1. orthorhombic RbOCN (rubidium cyanate) [Pbcm], (112) face: r²SCAN+rVV10 surface energy per unit area 0.27 J m-2